anti-ThCr2Si2-type BiLa<sub>2</sub>O<sub>2</sub> was studied in WC, where its volume equals 22.9 Å³/atom.
Within PBEsol, KLiB2O4 (space group I-4) is found to have a volume of 9.0 Å³/atom.